We ran Stillinger-Weber (force field) on the (100) surface of Hg2ZnSTe2 (I-4m2) (10.9 Å film) and found that its surface energy is 0.6 J/m².